First-principles data

- amorphous In-Ga-Zn oxide (In:Ga:Zn = 1:4:1), Zn atom (bonded to 4 O; 3.75 Å from the defect) at an O vacancy (charge 0; the missing O was bonded to 1 In, 1 Ga and 1 Zn; nearest metals Ga at 1.5 Å, In at 1.8 Å, Zn at 2.5 Å, Ga at 3.3 Å and Ga at 3.5 Å): r²SCAN (remark: such values missed their lab check; a learned potential made the glass) ⁶⁷Zn quadrupolar coupling constant C_Q -17.5 MHz, EFG asymmetry parameter η 0.76
- amorphous GaZnO_x (Ga/Zn = 1/1), Zn atom (bonded to 4 O at 1.93 to 2.07 Å), non-defective cell, melt-quench realization 8: LAK on r2SCAN geometries (remark: such values missed their lab check; a learned potential made the glass) ⁶⁷Zn quadrupolar coupling constant C_Q 15.5 MHz
- amorphous phase of In-Ga-Zn-O with 1:1:4 cation stoichiometry, Zn atom (bonded to 4 O at 1.91 to 2.09 Å) (the lower in coupling of 2 such), non-defective cell, melt-quench realization 6: r2SCAN with semicore states (remark: such values missed their lab check; a learned potential made the glass) ⁶⁷Zn quadrupolar coupling constant C_Q 23.3 MHz
- low-density amorphous InGaZnO4 (5.53 g/cm³), Zn atom (neighbours O at 1.91, 1.99 and 2.06 Å; H at 1.63 Å; nearest metal Zn at 2.71 Å; 1.63 Å from the defect) at an O vacancy holding one H (charge -1; as H on metal; the missing O was bonded to 3 In and 1 Zn; nearest metals Zn at 2.1 Å, In at 2.3 Å, In at 2.5 Å, In at 2.5 Å and In at 2.8 Å): r²SCAN (remark: such values missed their lab check; a learned potential made the glass; it may ionize in a larger cell; metals trap two of the electrons, and in HSE06 such forms are almost never as stable as charge +1) ⁶⁷Zn quadrupolar coupling constant C_Q -21.6 MHz, EFG asymmetry parameter η 0.82